DFT results

Co (space group Fm$\bar{3}$m), (001) face, 19.1 Å slab | r2SCAN | calculated E$_g$ 0.00 eV [expt.: bulk Co (A1, Fm-3m): band gap 0 eV (metallic, no gap)]
Ga2AlAsSb2, (010) film, about 9 Å thick ({100} on the underlying tetragonal axes) | TPSS | calculated E$_g$ 0.78 eV
GeSiN2O (space group Cm) | HSE06@PBE | calculated E$_g$ 4.93 eV
Li$_4$MgHg$_2$Ge (space group R3m), (11$\bar{2}$0) face, 11.4 Å slab | PBEsol | calculated E$_g$ 0.00 eV
GaAlSb$_2$ (space group P3m1), (11$\bar{2}$0) face, 4.3 Å slab | PBEsol | calculated E$_g$ 1.36 eV
Al$_6$As$_5$P (space group Cm) | PBEsol | calculated E$_g$ 1.32 eV
Al$_2$NP (space group P3m1), (11$\bar{2}$0) face, 8.6 Å slab | LDA | calculated E$_g$ 1.04 eV
dhcp La, (0001) face, 6.1 Å slab | AM05 | calculated E$_g$ 0.00 eV [expt.: bulk La (P63/mmc): band gap 0 eV (a metal, no gap)]
InAlAsSb (space group P3m1), (11$\bar{2}$0) face, 4.3 Å slab | LDA | calculated E$_g$ 1.53 eV
Ta$_3$N$_5$, thin (001)-oriented layer, about 10 Å thick, with antimony in place of the outermost tantalum | HSE06@PBE | calculated E$_g$ 1.48 eV
MgZn2Te3 (space group P3m1) | PBE | calculated E$_g$ 1.41 eV
In$_3$AsSb$_2$ (space group I$\bar{4}$m2), (100) face, 9.2 Å slab | LAK | calculated E$_g$ 0.90 eV
ZnWO4, (001) film, about 7 Å thick, with Se for the outermost O | PBEsol | calculated E$_g$ 0.35 eV
HfTiSe$_2$Te$_2$ (space group Pm), two-dimensional crystal, 2L | r2SCAN+D3(BJ) | calculated E$_g$ 0.00 eV
Ga$_2$AlP$_3$ (space group I$\bar{4}$m2), (100) face, 7.7 Å slab | RPBE | calculated E$_g$ 1.33 eV
PbSbS$_2$Br (space group C2/m), (100) face, 6.8 Å slab | PBE | calculated E$_g$ 0.37 eV
CoNi$_4$AlSi$_4$ (space group Cmmm) | BLYP | calculated E$_g$ 0.00 eV
CsKF$_2$ (space group P4/mmm) | PBEsol | calculated E$_g$ 5.01 eV
K4SeS (space group P4/mmm) | HSE06@PBE | calculated E$_g$ 2.99 eV
TiNbGe$_2$ (space group Cmmm), (010) face, 7.0 Å slab | RPBE | calculated E$_g$ 0.00 eV
wurtzite MgTe (space group P63mc) | WC | calculated E$_g$ 2.27 eV [expt.: band gap 3.49 eV (β, wurtzite, direct)]
CdCuS$_2$ (space group P3m1), (11$\bar{2}$0) face, 3.8 Å slab | PBE | calculated E$_g$ 0.00 eV
In2GaP3 (space group Imm2), (100) surface, 6.0 Å film | LDA | calculated E$_g$ 0.40 eV
TiCo$_2$Hg (space group Fm$\bar{3}$m), (110) face, 8.6 Å slab | LDA | calculated E$_g$ 0.00 eV